First-principles data

Within r2SCAN+rVV10, the band of the bend of OH bonded to Si (mixed with the motion of the slab's own bonds; the 3rd highest in wavenumber of 3 such; one mode per cell) at the reacting site before the step O-H* + Si(nPr)(OMe)3 → O-Si(nPr)(OMe)2* + MeOH on amorphous SiO2 surface model (OH coverage = 4.1 nm⁻²) (1.5 nm² cell) (remark: such values missed their lab check in r2SCAN+rVV10; one small patch, and a learned potential made the glass; less sure, as it couples to atoms that were held) is found to have a harmonic vibrational frequency of 830 cm-1.